According to r²SCAN on HSE06 geometries, the (Al(In)–N(O)) defect complex in cubic diindium trioxide (charge +2, spin 1/2, on the In site with 6 O at a mean 2.19 Å, about C1 symmetry, nucleus: In with 5 O at 2.16 to 2.19 Å and 1 N at 2.53 Å, 2.53 Å from the atom with the most spin) (remark: the isotropic part lacks core polarization) has an isotropic ¹¹⁵In hyperfine coupling a of -98.6 MHz and an axial ¹¹⁵In hyperfine coupling b (A∥ = a + 2b) of -2.29 MHz. At the hybrid DFT (HSE06) level, the (Cd(Ga)–In(Ga)) defect complex in wurtzite gallium mononitride [P6₃mc, hexagonal] (charge 0, spin 1/2, about Cs symmetry, nucleus: In with 4 N at 2.10 to 2.11 Å, part of the defect, 5.15 Å from the atom with the most spin) (remark: the isotropic part lacks core polarization) shows an isotropic ¹¹⁵In hyperfine coupling a of -74.2 MHz and an axial ¹¹⁵In hyperfine coupling b (A∥ = a + 2b) of 5.38 MHz. At the hybrid DFT (HSE06) level, a W(Ga) center in indium gallium zinc oxide [P2/m, monoclinic] (Ga and Zn ordered in rows, charge +1, spin 1, about Cs symmetry, nucleus: In with 6 O at 2.15 to 2.26 Å, 3.7 Å from the atom with the most spin) (remark: the isotropic part lacks core polarization) shows an isotropic ¹¹⁵In hyperfine coupling a of 37.0 MHz and an axial ¹¹⁵In hyperfine coupling b (A∥ = a + 2b) of 1.27 MHz. At the DD-PBE0 on HSE06 geometries level, the (C(P)–C(P)) defect complex in zincblende indium monophosphide (charge +1, spin 1/2, about Cs symmetry, nucleus: In with 3 P at 2.56 to 2.63 Å and 1 In at 3.08 Å, 4.02 Å from the atom with the most spin) (remark: this charge is never the stable one; the isotropic part lacks core polarization) shows an isotropic ¹¹⁵In hyperfine coupling a of 433 MHz and an axial ¹¹⁵In hyperfine coupling b (A∥ = a + 2b) of 23.5 MHz.